With optB86b-vdW, we obtain for a parallel GaS homobilayer undergoing a sliding-induced stacking transition from AbbA BccB to AbbA CaaC (stacking order: bottom → top, anions: uppercase) (remark: not checked against measurements) a max. interlayer shear stress of 294 MPa.
Calculations on a parallel bilayer of MoS2 sliding from AbA BcB to AbA CaC stacking (at -1% biaxial strain, sites lettered from the bottom, anions in capitals) with optB86b-vdW (remark: not checked against measurements) yield a max. interlayer shear stress of 489 MPa.
With r²SCAN+rVV10, we obtain for WSSe bilayer on the AbA BcB-to-AbA CaC sliding path, upper layer S-W-Se and lower layer Se-W-S (bottom to top) (layers pressed together at 1 GPa, registry given from bottom to top, anions as capital letters) (remark: not checked against measurements) a max. interlayer shear stress of 627 MPa, a C11 (2D, monolayer) of 145.4 N/m and a C12 (2D, monolayer) of 30.0 N/m.